Calculated properties

With r²SCAN, we obtain for CaFeZr2N4 (Cmcm) an atomic volume of 12.6 A^3/atom.
Calculations on monoclinic C10H11MnO3 (P2_1/m, #11) with r2SCAN+rVV10 yield an electron occupation of the 3d subshell per manganese atom of 5.9, a normalized first moment of the occupied Mn 3d projected density of states about the VBM of -1.26 eV, an electron occupation of the 1s subshell per hydrogen atom of 0.6, a normalized first moment of the occupied H 1s projected density of states about the VBM of -5.01 eV, an electron occupation of the 2p subshell per carbon atom of 2.7 and a normalized first moment of the occupied C 2p projected density of states about the VBM of -4.76 eV.
Calculations on CuAu4Zn4 (I4/mmm) with r²SCAN yield an enthalpy of formation of -0.17 eV atom⁻¹.
Calculations on monoclinic HfEuF7 (P2_1, #4) with r²SCAN yield a magnetic moment per atom of 0.67 Bohr magnetons per atom.
With r²SCAN, we obtain for trigonal Mg2LaCaGe2 (P-3m1, #164) an electron occupation of the 4p subshell per germanium atom of 4.0 and an EF-referenced center of mass of the occupied Ge 4p partial DOS of -2.46 eV.
With r2SCAN shifted to the HSE06 gap, we obtain for orthorhombic MnLi2SiS4 (Pna2_1, #33) a refractive index na at 589 nm of 2.12, a refractive index along the b axis at 589 nm of 2.10 and a refractive index nc at 589 nm of 2.13.
Calculations on monoclinic TiFeBi2O6 (C2/c, #15) with r2SCAN+U yield an enthalpy of formation of -1.97 eV atom⁻¹.
With r²SCAN, we obtain for tetragonal Ir12Fe3Mo (P4/mmm, #123) an atomic volume of 14.0 A^3/atom.
Calculations on Ni2Rh5Pt2 (C2/m) with r2SCAN with spin–orbit coupling yield a MCA constant of 2.01 MJ/m³, an E_MAE of 0.22 meV per magnetic atom, a μ₀H_K of 8.8 T, a hardness parameter κ of 2.78, an upper limit of the energy product of 65 kJ/m³ and a spin contribution to the magnetization of 0.57 T.
With r²SCAN, we obtain for rhombohedral RhLi2NaF6 (R3, #146) a VB1–VB2 splitting of 0.00 eV.
Calculations on rhombohedral In7Se10 (R32, #155) with HSE yield a calculated smallest valence-to-conduction band separation at the same k-point of 2.01 eV and a calculated Eg^SOC of 1.95 eV.
Calculations on tetragonal In8RuY2 (P4/mmm, #123) with r²SCAN yield a minimum ruthenium–indium bond distance d_min of 2.74 angstrom, a shortest In–In distance of 2.96 angstrom and a minimum yttrium–indium bond distance d_min of 3.23 angstrom.
Calculations on orthorhombic ReEuO4 (Cmcm, #63) with r²SCAN yield a ħω_p of 2.58 eV, an rms electron group velocity at EF of 1.85 ×10⁵ m/s, a resistivity–mean free path product (ρλ) of 25.3 ×10⁻¹⁶ Ω m², a lowest plasma frequency ωp of 0.18 eV, a ħω_p (max) of 3.82 eV and a ρλ along the most favorable axis of 14.3 ×10⁻¹⁶ Ω m².
With r2SCAN+rVV10 shifted to the HSE06 gap, we obtain for monoclinic Np2TlK3Se6 (C2/m, #12) a static index of refraction (electronic only) of 2.52, an ε_inf of 6.35, a n at 589 nm of 2.61, a zero-frequency electronic birefringence Δn(0) of 0.455, an optical birefringence at 589 nm of 0.387 and an E_onset (direct absorption, α = 1/μm) of 1.35 eV.
Calculations on monoclinic ScK3Sb2Se6 (C2/m, #12) with r2SCAN+rVV10 yield a VB1–VB2 splitting of 0.48 eV.
With r2SCAN+rVV10, we obtain for trigonal Tc2AmO8 (P-3m1, #164) an imaginary part of the interband dielectric function at 0.5 eV of 15, an imaginary part of the interband dielectric function at 0.75 eV of 17, an imaginary part of the interband dielectric function at 1 eV of 9.0, an imaginary part of the interband dielectric function at 1.25 eV of 3.2, an imaginary part of the interband dielectric function at 1.5 eV of 1.5 and an imaginary part of the interband dielectric function at 2 eV of 0.54.
Calculations on K6V3Cl14 (P3) with HSE yield a maximum magnitude of the atomic-sphere moment μ(V) of 2.55 μ_B.
With r2SCAN+rVV10, we obtain for monoclinic Y2CaSrSe4 (P2/m, #10) a Sr 4d PDOS at EF (states/eV/Sr atom) of 0.34, a Ca 3d PDOS at EF (states/eV/Ca atom) of 0.28, an Y 4d PDOS at EF (states/eV/Y atom) of 0.96 and a Se 4p PDOS at EF (states/eV/Se atom) of 0.061.
Calculations on Mg14HfAl (Amm2) with r²SCAN yield an electron occupation of the 5d subshell per hafnium atom of 3.9, an EF-referenced center of mass of the occupied Hf 5d partial DOS of -1.34 eV, an electron occupation of the 3p subshell per aluminum atom of 3.3 and an EF-referenced center of mass of the occupied Al 3p partial DOS of -2.60 eV.
Calculations on Au2SnBi (R3m) with r2SCAN+rVV10 yield a width of the hyperbolic frequency range of 0.00 eV and an average interband ε₂ between 800 and 2500 nm of 55.
With r²SCAN, we obtain for tetragonal Mg5Sr4Ba (P4/mmm, #123) a bulk modulus B0 of 20 GPa.
With r2SCAN+rVV10, we obtain for triclinic C10H16Br2N2Ni (P-1, #2) a spacing between the uppermost valence band and the next one of like spin of 0.29 eV.
With r²SCAN, we obtain for qatranaite (CaZn2(OH)6·2H2O) a principal component of the electric field gradient at the calcium site of -1.37 ×10²¹ V/m², an asymmetry parameter η of the Ca EFG tensor of 0.43, a magnitude of the Ca quadrupole coupling constant of 1.35 MHz, a highest zero-field quadrupole resonance frequency of the Ca nuclei of 0.283 MHz, a principal component of the electric field gradient at the zinc site of -3.05 ×10²¹ V/m² and an asymmetry parameter η of the Zn EFG tensor of 0.53.
With r2SCAN+rVV10, we obtain for monoclinic CeRb2Se3 (C2/m, #12) a VB1–VB2 splitting of 0.03 eV.